Computed values

[r2SCAN meta-GGA] orthorhombic GeHfO4 (Cmmm): calculated band-gap energy = 2.21 eV
[RPBE] orthorhombic Sn2CuCo (Pnnm): ΔHf = 0.00 eV/atom
[r2SCAN meta-GGA] hexagonal Sc5GaN6 (P-6m2), -1.5% uniaxial strain along [0001]: directional harmonic mean hole mass ⟨1/mh*⟩⁻¹ = 0.344 m_0, elastic strain energy = 2.896 meV/atom, stress along the uniaxial loading direction (positive for tension) = -4.630 GPa
[DFT-LDA] trigonal Ge2As2Te5 (P-3m1), at 6 GPa: atomic volume = 23.6 A^3/atom